Calculated properties

| formula | case | functional | distance from the Zr centre to the nearest ligand S atom [Å] | maximum centre-to-ligand Zr–S distance [Å] | θ_min(S–Zr–S) [°] | largest angle subtended at Zr by two S atoms [°] |
|---|---|---|---|---|---|---|
| gaseous Zr(SMe)4⁻ | doublet, anion of: tetrakis(methanethiolato)zirconium | ωB97X-D3(BJ) | 2.457 | 2.481 | 100 | 115 |